Simulation summary

formula, space group, functional, result
Cs3LiSn4, Cmcm, r²SCAN, ΔHf -0.42 eV atom⁻¹
CsTcF6, R-3m, r²SCAN, VBM offset between the two spin channels 2.65 eV; absolute difference between majority- and minority-spin CBM energies 0.93 eV
Na2PaS4Sr, No. 119, r2SCAN+rVV10, average electron effective mass 0.81 m₀
Fe2Mg2Sc5, No. 64, r²SCAN, volume per atom 21.7 A^3/atom
AgCl3Fe, No. 12, r2SCAN+U+rVV10, average electron effective mass 2.70 m₀
Ga3Ru2Sr2, No. 12, r²SCAN, volume per atom 21.5 A^3/atom
As4CdIn2Si, No. 121, r2SCAN+rVV10, band-gap shift per unit pressure 97.1 meV/GPa; calculated band-gap deformation potential dE_g/d ln V -6.31 eV; calculated hydrostatic deformation potential of the lowest direct gap (dE/d ln V) -6.31 eV; inverse volume compressibility 64.9 GPa
CaPdPtSi2, No. 119, r²SCAN, volume per atom 17.4 A^3/atom
LaFeRhSi2, I-4m2, r²SCAN, highest spin moment in any atom-centred sphere 1.91 Bohr magnetons
Ac2CdK3O6, No. 12, r²SCAN, saturation magnetization 0.053 T; DOS spin polarization at EF -100 %
SrSc4Cu5, P4/mmm, r²SCAN, mean Bader charge on strontium atoms 1.16 e; mean Bader charge on scandium atoms 1.49 e; mean Bader charge on copper atoms -1.42 e
AlRu3Y2, No. 166, r²SCAN, energy width ΔE of the hyperbolic window 0.00 eV; average interband dielectric loss factor ε″ over the 800–2500 nm band 51
Tl3InSb2Se6, C2/m, r2SCAN+rVV10, mean Bader atomic volume of thallium 29.9 Å^3; mean Bader atomic volume of indium 17.2 Å^3; mean Bader atomic volume of antimony 22.4 Å^3; mean Bader atomic volume of selenium 30.2 Å^3
Cl2GeO, No. 52, r²SCAN, r2SCAN band gap without spin-orbit coupling 4.65 eV
skutterudite Ge3Ir2S3, -, r²SCAN, bulk modulus K 134 GPa
ZnMn2Cl6, C2/c, r2SCAN+U+rVV10, magnetic moment per atom 0.00 Bohr magnetons per atom
LiSn3Sb(PO4)6, R3, r²SCAN, antimony 5p occupation number per atom 1.1; occupied Sb 5p band centre relative to the VBM -6.58 eV; phosphorus 3p occupation number per atom 1.0; occupied P 3p band centre relative to the VBM -4.94 eV; oxygen 2p occupation number per atom 5.1; occupied O 2p band centre relative to the VBM -2.60 eV
FeLi4MnO6, No. 5, r2SCAN+U, splitting between the top valence band and the next same-spin band 0.76 eV
Am2O7SrTi2, No. 139, r2SCAN+U, calculated band gap with SOC 0.00 eV
PdSiSm, No. 62, r²SCAN, 400–700 nm absorption cross section per volume of a sphere in water in the small-particle limit 19 μm²/μm³; 700–1350 nm absorption cross section per volume of a sphere in water in the small-particle limit 7.4 μm²/μm³
BiVO3, P21/c, r2SCAN+U, elastic constant C44 92.5 GPa; elastic constant C55 63.8 GPa; elastic constant C66 73.0 GPa; elastic constant C15 10.9 GPa; elastic constant C25 -1.6 GPa; elastic constant C35 -0.3 GPa
Mg4PdRhSi2, No. 187, r²SCAN, bulk modulus K 96 GPa
AuRhScZn, No. 216, r²SCAN, shortest Rh–Zn distance 2.75 Å; shortest Sc–Au distance 2.75 Å; shortest Sc–Rh distance 2.75 Å
MnNa2Se4Ti, No. 10, r²SCAN, volume per atom 21.6 A^3/atom
Au6Hf2Mg, No. 12, r²SCAN, modulus of the hafnium nuclear quadrupole coupling e²Qq/h 487 MHz; highest Hf NQR frequency 97.7 MHz
Br5IRb2Zr, No. 107, r2SCAN+rVV10 shifted to the HSE06 gap, refractive index in the long-wavelength limit 1.95; high-frequency dielectric constant 3.80; index of refraction at 589 nm 2.04; birefringence Δn at long wavelengths 0.025; double refraction for 589 nm light 0.038; Abbe number Vd 13
BiSbTe, No. 62, r2SCAN+rVV10, wavelength at the reflectance minimum 550 nm; R_min at the reflectivity dip 55 %
Ca5In4Mg4, No. 87, r²SCAN, saturation magnetization 0.008 T; DOS spin polarization at EF 16 %
AgCu2In3Mg3, No. 189, r²SCAN, modulus of the indium nuclear quadrupole coupling e²Qq/h 109 MHz; highest In NQR frequency 18.0 MHz
F8GeRa2, No. 12, r²SCAN, average electron effective mass 0.51 m₀
K2Ce(PO4)2, P21/c, r²SCAN, mean Bader atomic volume of potassium 18.3 Å^3; mean Bader atomic volume of cerium 15.2 Å^3; mean Bader atomic volume of phosphorus 2.8 Å^3; mean Bader atomic volume of oxygen 15.0 Å^3
Ba2F2O, No. 72, r²SCAN, ΔHf -3.52 eV atom⁻¹